Computed values

When a Ni_i center in gamma-magnesium orthogermanate is calculated with the study of a defect (r2SCAN, against HSE06's band edges), the defect formation energy at mid-gap under the most favorable growth conditions is 3.97 eV and the interstitial formation energy at mid-gap (elemental reference) is 3.97 eV.
We ran r2SCAN+rVV10 on the (015) surface of yellow-phase CsSnI3 (space group Pnma) and found that its γ_surf is 0.2 J/m2.
We ran r2SCAN, against HSE06's band edges on a P_i center in orthorhombic calcium zirconium trioxide (space group Pnma, no. 62) and found that its defect donor level below the conduction band edge is 1.97 eV, its acceptor charge transition level referenced to the VBM is 3.67 eV and its trap depth of the deepest defect level, relative to the nearest band edge is 2.50 eV.
We ran r2SCAN on Au2Be (space group I4/mmm, no. 139) and found that its modulus of rigidity is 31 GPa and its tensile modulus is 87 GPa.
We ran r2SCAN+rVV10 on a (110)-oriented surface of triniobium germanide (space group P42/n, no. 86) and found that its vacuum work function is 3.8 eV.
When a (010)-oriented surface of ScFe4Si2 (space group Pnnm, no. 58) is calculated with r2SCAN, the vacuum work function is 3.8 eV.
When a (110)-oriented surface of NaBi3O4Br2 (space group Amm2, no. 38) is calculated with r2SCAN, the γ_surf is 0.7 J/m2.
We ran r2SCAN on CaPt4Si2 (space group Pnma, no. 62) and found that its modulus of rigidity is 29 GPa and its tensile modulus is 81 GPa.
We ran r2SCAN on a V_O^{×} center in LaGdO2 (space group R-3m, no. 166) (O-rich growth conditions) and found that its formation energy is 6.7 eV.
When ordered Hg0.2Zn0.8S (space group I-4, no. 82) is calculated with r2SCAN+rVV10, the volume per atom is 20 Å³/atom.
When Sr2SiS4 (space group P21/m) is calculated with r2SCAN, the electron DOS mass is 1.02 m_e, the valence-band DOS effective mass is 2.28 m_e, the smallest vertical gap to the next band up among states near the conduction band edge is 0.37 eV, the electron effective mass in the lightest direction is 0.58 m_e, the largest principal value of the conduction-band effective mass tensor is 1.61 m_e and the splitting between the spin-up and spin-down conduction band minima is 0.00 eV.
When Mg7Cd24ZnTe32 (space group Fmm2, no. 42) is calculated with HSEsol, the computed band gap is 1.8 eV.